Computed values

Formula  Space group  Method  Result
Ti₃Ca₂O₈  P6₃mc  r2SCAN meta-GGA  ⟨V_Bader⟩(Ca) 12.6 Å^3; ⟨V_Bader⟩(Ti) 7.0 Å^3; ⟨V_Bader⟩(O) 14.9 Å^3
Ga₇S₁₀  R32  r2SCAN shifted to the HSE06 gap  long-wavelength refractive index 2.30; high-frequency dielectric constant ε∞ 5.31; refractive index n (λ = 589 nm) 2.40; long-wavelength Δn 0.021; optical birefringence at 589 nm 0.030; Abbe number Vd 18